initially bare Si(100), with buckled dimers (p(2×2)), after adding 10.2 Cl per nm², one impact of a neutral 25 eV Ar atom, incident along the normal, aimed at a point 0.1 Å from the middle of the widest gap between the top atoms, on a line that passes 0.29 Å from Cl 1.1 Å below the top and 0.60 Å from Si 3.0 Å below the top, slab at 0 K, depths below the host's highest atom, negative above it
functional: r2SCAN molecular dynamics
remark: one trajectory, not a mean
instantaneous penetration depth of the projectile at 1.2 fs: -2.55 Å
instantaneous penetration depth of the projectile at 7.1 fs: -1.90 Å
instantaneous penetration depth of the projectile at 13.1 fs: -1.25 Å
instantaneous penetration depth of the projectile at 19.4 fs: -0.61 Å
instantaneous penetration depth of the projectile at 24.2 fs: -0.25 Å
instantaneous penetration depth of the projectile at 34.3 fs: 0.00 Å

bare W(100) slab, one impact of a neutral 8 eV He atom, normally incident, aimed 0.53 Å from a top-layer W atom and 1.73 Å from one 1.5 Å deep, substrate temperature 0 K, depths relative to the highest substrate atom, negative above it
functional: r2SCAN molecular dynamics
remark: one trajectory, not a mean
instantaneous penetration depth of the projectile at 0.7 fs: -3.47 Å
instantaneous penetration depth of the projectile at 4 fs: -2.82 Å
instantaneous penetration depth of the projectile at 7.3 fs: -2.17 Å
instantaneous penetration depth of the projectile at 10.7 fs: -1.52 Å
instantaneous penetration depth of the projectile at 13.8 fs: -1.12 Å
instantaneous penetration depth of the projectile at 16.5 fs: -1.19 Å

bare Pt(111) slab, one impact of a neutral 14.3 eV Xe atom, 45° off normal, 0 K slab, initial line of flight 1.61 and 0.84 Å from two Pt atoms of the top layer, depth z positive into the slab from the outermost host atom
functional: r2SCAN molecular dynamics
remark: one trajectory, not a mean
instantaneous penetration depth of the projectile at 1.3 fs: -4.33 Å
instantaneous penetration depth of the projectile at 16.5 fs: -3.84 Å
instantaneous penetration depth of the projectile at 30.6 fs: -3.37 Å
instantaneous penetration depth of the projectile at 44.8 fs: -2.91 Å
instantaneous penetration depth of the projectile at 59 fs: -2.46 Å
instantaneous penetration depth of the projectile at 74 fs: -2.04 Å

graphite(0001) surface, one impact of a neutral 42 eV Ar atom, at normal incidence, aiming point 0.1 Å from the center of the largest gap between surface atoms, line of incidence 1.32 and 1.36 Å from two surface C atoms, substrate at 0 K, depths relative to the highest substrate atom, positive into the substrate
functional: r2SCAN molecular dynamics
remark: one trajectory, not a mean
instantaneous penetration depth of the projectile at 57.5 fs: -0.93 Å
instantaneous penetration depth of the projectile at 73.4 fs: -1.52 Å
instantaneous penetration depth of the projectile at 88.4 fs: -2.22 Å
instantaneous penetration depth of the projectile at 101.1 fs: -2.86 Å

bare monoclinic HfO2(-111) slab, one impact of a neutral 50 eV Ar atom, incident along the normal, aimed at a point 0.1 Å from the highest Hf atom, on a line that passes 1.69 Å from O at the top and 0.10 Å from Hf 0.9 Å below the top, slab at 0 K, depths below the host's highest atom, negative above it
functional: r2SCAN molecular dynamics
remark: the pseudopotentials make the closest collision's repulsion too high; one trajectory, not a mean
instantaneous penetration depth of the projectile at 0.8 fs: -3.52 Å
instantaneous penetration depth of the projectile at 5 fs: -2.87 Å
instantaneous penetration depth of the projectile at 9.2 fs: -2.22 Å
instantaneous penetration depth of the projectile at 13.4 fs: -1.57 Å
instantaneous penetration depth of the projectile at 17.7 fs: -0.93 Å
instantaneous penetration depth of the projectile at 22.8 fs: -0.42 Å